DFT (PBEsol) run on GeSn2SiO8 (P2/m) finished: average distance from Si to its 6 nearest neighbors = 1.842 Å, average distance from Sn to its 6 nearest neighbors = 2.043 Å